DFT results

## Mo(PF3)3⁺ + PF3⁻ channel in the electron-impact ion-pair dissociation of gas-phase Mo(PF3)4
B2GP-PLYP-D3(BJ)//ωB97X-D3(BJ) results
remark: not checked against measurements
thermodynamic energy threshold E_thr at 0 K: 10.32 eV